- LaZrSn(001) in P4/nmm: GGA-PBE surface energy σ 0.4 J m⁻²